compound & symmetry & theory & remark & ΔE$_f$ [eV atom⁻¹] & observed \\
\hline
TiTa2AlC2 & P63/mmc & optPBE-vdW & - & -0.74 & - \\
tetragonal AgRbPo & P4/nmm & PBEsol+D3(BJ)-ATM+SOC & - & -0.38 & - \\
tetragonal IrRuZrSi$_2$ & I$\bar{4}$m2 & LAK & - & -0.95 & - \\
trigonal Cd$_3$Mg$_3$S$_5$Se & P3m1 & DFT-r2SCAN & - & -1.21 & - \\
trigonal Ti$_4$Ta$_2$C$_3$ & P3m1 & SevenNet-0 (machine-learned potential) & - & -0.72 & - \\
tetragonal In$_5$P$_3$Sb$_2$ & I$\bar{4}$m2 & DFT-r2SCAN & - & -0.28 & - \\
Cs2Li2Cd2Te3Se & C2 & PET-OMAD-S (machine-learned potential) & - & -0.92 & - \\
hexagonal In$_2$Mg & P$\bar{6}$2m & PET-OMAD-S (machine-learned potential) & - & -0.05 & - \\
tetragonal InB$_3$N$_2$Sb$_2$ & P$\bar{4}$m2 & r2SCAN+SOC & - & 0.54 & - \\
rhombohedral CaRaSe$_2$ & R$\bar{3}$m & SOGGA & - & -1.87 & - \\
trigonal CdAuNaS$_2$ & P3m1 & r2SCAN+D3(BJ) & doubtful: it includes the strain energy of another functional's geometry & -0.71 & - \\
tetragonal cesium azide & P4/mmm & DFT-PBEsol & - & -0.22 & CsN3 (I4/mcm): formation enthalpy -0.051 eV/atom (298 K) \\
orthorhombic AlCuPt$_2$ & Cmmm & PET-OMAD-S (machine-learned potential) & - & -0.67 & - \\
monoclinic Al$_2$GaInN$_4$ & Cm & DFT-PBEsol & - & -0.85 & - \\
tetragonal ZnCo$_4$ & I4/m & DFT-r2SCAN & - & 0.02 & - \\
hexagonal Ga$_2$NiZr$_6$ & P$\bar{6}$2m & OFR2 & - & -0.44 & - \\